Simulation summary

Formula & Symmetry & Functional & Remark & SiO$_{2}$–SnO$_{2}$ mixing energy (P6222 endmembers as reference) [meV per atom] \\
\hline
SnSi$_{2}$O$_{6}$ & C222, No. 21 & SG4 & doubtful: the cell and its end members may not have kept one structure & 2.872 \\